First-principles data

formula & space group & case & functional & result \\
\hline
WFeB & Pnma & - & DFT-r2SCAN & bulk modulus B0 287 GPa \\
Ba6Ge2O & P21/c & interstitial Cd & the study of a defect (r²SCAN, against HSE06's band edges) & energy of formation of the defect with the Fermi energy at the gap centre, in the growth limit that favours it 1.26 eV; interstitial formation energy at mid-gap (elemental reference) 0.48 eV \\
Y2N & R-3m & - & r²SCAN+D4 & atomic volume 21.0 Å^3/atom \\
hexagonal BiTa7O19 & P-6c2 & interstitial Mg (Mg_i) & the study of a defect (r²SCAN, against HSE06's band edges) & energy of formation of the defect with the Fermi energy at the gap centre, in the growth limit that favours it 0.13 eV; interstitial formation energy at mid-gap (elemental reference) -3.78 eV \\
rhombohedral HfMoN2 & R-3m & - & DFT-r2SCAN & calculated bandgap 0.00 eV \\
La2Al17 & R-3m & (01-11) surface & DFT-r2SCAN & surface energy 0.91 J/m2 \\
triclinic CaGe2O5 & - & - & the study of doping limits (r²SCAN, against HSE06's band edges) & p-type doping limit above the VBM 1.13 eV; n-type doping limit (E_CBM − EF) 0.19 eV \\
tetragonal Ag2MgSiSe4 & I-42m & - & r²SCAN+rVV10 & rigidity modulus 14 GPa; Young's modulus of elasticity 38 GPa \\
AgCdAlTe3 & Cm & - & r²SCAN+rVV10 & bulk modulus B0 47 GPa \\
Ti4Zn2N & Fd-3m & - & r²SCAN+rVV10 & rigidity modulus 73 GPa; Young's modulus of elasticity 191 GPa \\
layered antiperovskite Li7O2Br3 & I4/mmm & - & DFT-r2SCAN & heat of formation -1.84 eV atom⁻¹ \\
orthorhombic K2Zn5As4 & Cmcm & - & DFT-HSE06 & calculated bandgap 1.07 eV \\